DD-PBE0 on HSE06 geometries gives a F–Y defect pair (F_O–Y_Hf) in hafnium zirconate in #7 (polar orthorhombic phase, Hf and Zr in alternate (001) planes, charge -1, spin 1/2, on the O site with 1 Hf and 2 Zr at a mean 2.11 Å, about C1 symmetry, nucleus: Hf with 7 O at 2.06 to 2.23 Å, 3.39 Å from the atom with the most spin) (remark: this charge is never the stable one) a net spin on the atom (in its Voronoi cell) of 0.018 electrons.
binary-encounter-Bethe (BEB) theory on G0W0 levels//ωB97X-D3(BJ) gives gaseous Si(OMe)3(OAc) (name: (acetato)trimethoxysilane) (remark: not checked against measurements) an electron-impact ionization rate coefficient (Maxwellian electrons, kT = 2 eV) of 2.9e-16 m³/s, an electron-impact ionization rate coefficient (Maxwellian electrons, kT = 3 eV) of 3e-15 m³/s, an electron-impact ionization rate coefficient (Maxwellian electrons, kT = 5 eV) of 2.4e-14 m³/s and an electron-impact ionization rate coefficient (Maxwellian electrons, kT = 10 eV) of 1.4e-13 m³/s.
r2SCAN+rVV10 predicts that the ligand transfer F* + B(OCH3)3 → OCH3* + BF(OCH3)2, which hands OCH3 to a top La atom (originally bonded to 9 F) on LaF3(0001) (1.33 nm² cell) (remark: not checked against measurements; other bonds change too) has a reaction energy (from the separated reactants to the separated products) of 0.42 eV and a desorption energy of the gaseous product of 1.18 eV.
r2SCAN+rVV10 predicts that the band of the bend of OH bonded to two Hf (the lower in wavenumber of 2 such; 3 modes per cell) at the reacting site before the step N-H* + MoO2Cl2 → N-MoO2Cl* + HCl on aminated monoclinic HfO2(001), with 3.8 bridging NH2 and 3.8 bridging OH per nm² (1.1 nm² cell) (remark: such values missed their lab check in r2SCAN+rVV10) has a harmonic wavenumber of the band's lowest mode of 836 cm-1 and a harmonic wavenumber of the band's highest mode of 847 cm-1.
DD-PBE0 predicts that F at an interstitial site in amorphous In-Ga-Zn oxide (In:Ga:Zn = 1:4:1 at. ratio) (remark: a learned potential made the glass; not checked against measurements; a lower hop is often missed; one hop doesn't show how mobile it is) has a standard deviation over sites of the lowest single-hop barrier (charge -1, F moves to another place) of 0.46 eV.
hybrid DFT (HSE06) predicts that an O vacancy near the interface of amorphous ZrO2 on amorphous Al2O3 (0.6 Å into the amorphous ZrO2 from interface 1, at a site bonded to 3 Zr) (remark: one site in one model; not converged with the cell's size; a lower structure may be missing; this method missed its lab check) has a transition level above valence band of amorphous ZrO2 (+2/+1) of 4.00 eV, a transition level below conduction band of amorphous ZrO2 (+2/+1) of 1.07 eV, a transition level above valence band of amorphous Al2O3 (+2/+1) of 4.04 eV and a transition level below conduction band of amorphous Al2O3 (+2/+1) of 1.39 eV.
harmonic transition-state theory on RPBE//rev-vdW-DF2 predicts that CH3CH(CH2)OH* dissociation to CH3C(CH2)OH* + H* at the (110) surface of tungsten has a log10 of the forward rate constant in s⁻¹ (200 °C) of 9.3, a log10 of the forward rate constant in s⁻¹ (300 °C) of 9.8, a log10 of the forward rate constant in s⁻¹ (400 °C) of 10.2 and a log10 of the backward rate constant in s⁻¹ (300 °C, per site at unit coverages) of 4.8.
r2SCAN+rVV10 gives a surface Ti atom (bonded to 9 Ti, and to 3 C, O and Mo of the adsorbate; 0.1 Å above the adsorbate-free surface's top heavy atom) beside reacted Mo(CO)6 (split into C4MoO4 (on Ti), C (on Ti), O (on Ti) and CO (on Ti)) on bare Ti(0001) slab (θ = 0.84 nm⁻²) (remark: other products may be lower) a shortest bond length Ti-Ti of 2.74 Å, a longest bond length Ti-Ti of 3.13 Å, a shortest bond length Ti-C (to the adsorbate) of 2.05 Å, a longest bond length Ti-C (to the adsorbate) of 2.12 Å, a bond length Ti-O (to the adsorbate) of 2.23 Å and a bond length Ti-Mo (to the adsorbate) of 2.58 Å.
harmonic transition-state theory on optB88-vdW//rev-vdW-DF2 gives the elementary step CH2CCHC* → CH2CCC* + H* at the Co/Si-terminated (110) surface of CoSi2 (remark: the same calculation in rev-vdW-DF2 missed its lab check on barriers) a log10 of the forward rate constant in s⁻¹ (200 °C) of 3.4, a log10 of the forward rate constant in s⁻¹ (300 °C) of 5.2, a log10 of the forward rate constant in s⁻¹ (400 °C) of 6.4 and a log10 of the backward rate constant in s⁻¹ (300 °C, per site at unit coverages) of 8.7.
RPBE predicts that dangling bond on a silicon atom with two Si and one O nearest neighbors, in the vicinity of the Al2O3/Si(001) interface (0.6 Å into the Si from interface 2, the lower (001) face of Si against Al2O3, total charge 0, reaction: Si• + HF → Si-F + H) (remark: one path at one site in one model; the released atom ends up bonded, not free; an end point may not be fully relaxed; the path dips below its start; not checked against measurements) has a reaction energy (final less initial state) of -0.67 eV.
DFT (LDA) gives magnesium- and zirconium-codoped wurtzite AlN, with 8.33% and 8.33% of cation sites occupied, respectively ((0001)-oriented film at -3% biaxial strain, single Al40Mg4Zr4N48 special quasirandom structure, lowest unconstrained polarization-switching path found for 48 formula units) (remark: not checked against measurements) a switching barrier of 92.1 meV per formula unit.
HSE06 on r2SCAN geometries predicts that boron monoarsenide in #216 (compressive loading in the [110] direction, uniaxial stress state) (remark: on a coarse k-mesh that may miss the band edges) has a band gap (at r2SCAN's highest stress) of 0.00 eV.
r2SCAN+rVV10 gives the band of the antisymmetric C-H stretch of CH3 bonded to Si (2 modes per cell) at the reacting site before the step SiMe3* → SiMe2* + Me* (earlier: SiMe3(NMe2) dissociates at its bond to NMe2) on bare Ru(0001) (1.0 nm² cell) (remark: such values missed their lab check in r2SCAN+rVV10) a harmonic wavenumber of the band's lowest mode of 3079 cm-1 and a harmonic wavenumber of the band's highest mode of 3106 cm-1.
DFT (PBEsol) predicts that the band of the N-H stretch of NH bonded to two Si (one mode per cell) at the reacting site after the step N-H* + B2H6 → N-B2H5* + H2 on β-Si3N4(0001) covered with NH2 (6.0 nm⁻²) and NH (6.0 nm⁻²) (A_cell = 1.5 nm²) (remark: such values missed their lab check in r2SCAN+rVV10; the product may have lower forms) has a harmonic wavenumber of 3395 cm-1.
optB88-vdW//rev-vdW-DF2 predicts that the reaction N2* → 2 N* on Si-terminated NbSi2(10-12) precovered with 5.9 N per nm² (lateral cell area: 1.53 nm²) (remark: not checked against measurements; the surface itself rearranges; the layer rearranges into a lower form than its reference) has a reaction energy (each species adsorbed separately) of -1.32 eV.
HSE06 on r2SCAN geometries predicts that an O atom (bonded to 1 In and 3 Zn; 3.58 Å from the defect) at an O vacancy with one H 3.4 Å away (charge -1; as H on metal; the missing O was bonded to 3 In and 1 Zn; the metals nearest to the vacant site are In at 1.7 Å, Zn at 2.0 Å, Zn at 2.2 Å, Zn at 2.7 Å and Zn at 3.0 Å) in amorphous ternary oxide containing indium and zinc in a mole ratio of 1 to 3 (remark: such values missed their lab check; a learned potential made the glass; it may ionize in a larger cell; metals trap two of the electrons, and in HSE06 such forms are almost never as stable as charge +1; the sign means little, as η is near 1) has a quadrupole coupling C_Q of ¹⁷O of 4.42 MHz.